Simulation summary

Calculations on rhombohedral NiTeS₂ (R-3m, #166) with r2SCAN+SOC yield an electronic DOS in a window of about ±0.4 eV centered on the Fermi energy of 0.700 states/eV per atom.

With rev-vdW-DF2, we obtain for neutral interstitial boron (Bᵢ) in orthorhombic W₃MoRu₁₂ (Pmm2, #25) (32 atoms per supercell) an electronic DOS in a window of about ±0.4 eV centered on the Fermi energy of 0.872 states/eV per atom.

Calculations on a neutral Rh vacancy (5-fold site) in ZrRh6Ge4 (P-6m2) (33-atom cell) with r²SCAN yield an electronic DOS in a window of about ±0.4 eV centered on the Fermi energy of 0.434 states/eV per atom.

Calculations on tetragonal TiNb₂ (I4/mmm, #139) with HSE yield an electronic DOS in a window of about ±0.4 eV centered on the Fermi energy of 1.276 states/eV per atom.